Calculated properties

formula	symmetry	case	method	remark	result
CaHfRu4Ge4	C2/m, No. 12	under +1.2% shear between [001] and [010]	MACE-MPA-0 (machine-learned potential)	-	strain-induced change in total energy 0.675 meV atom⁻¹; shear stress component 1.020 GPa
ordered Mg0.5Zn0.5O	P3m1, No. 156	+1.5% equibiaxial strain in (11-20)	PBE	-	strain-induced change in total energy 3.035 meV atom⁻¹; average in-plane stress (tensile positive) 2.726 GPa
BaSrTi2O6	Fm-3m, No. 225	-1.2% equibiaxial strain in (001)	MACE-MPA-0 (machine-learned potential)	-	strain-induced change in total energy 3.900 meV atom⁻¹; average in-plane stress (tensile positive) -4.199 GPa
BaSrHfTiO6	Pmmm, No. 47	+1% equibiaxial strain in (001)	PBE	-	strain-induced change in total energy 2.588 meV atom⁻¹; average in-plane stress (tensile positive) 3.173 GPa
BiTe	R-3m, No. 166	+0.5% equibiaxial strain in (0001)	MACE-MPA-0 (machine-learned potential)	doubtful: it relaxed to a cell whose proportions differ from the given one's by over 8%	strain-induced change in total energy 0.044 meV atom⁻¹; average in-plane stress (tensile positive) 0.042 GPa
InGa6AlN8	Pm, No. 6	-0.5% equibiaxial strain in (010)	GFN1-xTB (tight binding)	-	strain-induced change in total energy 0.393 meV atom⁻¹; average in-plane stress (tensile positive) -0.944 GPa
B2 TiCo	-	-2.25% axial strain along [111] at fixed cross-section	MEAM (force field)	-	strain-induced change in total energy 7.153 meV atom⁻¹; tension-positive uniaxial stress -8.375 GPa
Au10SnBi	C2	+1.6% uniaxial strain along [100]	MACE-MPA-0 (machine-learned potential)	-	strain-induced change in total energy 0.388 meV atom⁻¹; tension-positive uniaxial stress 0.383 GPa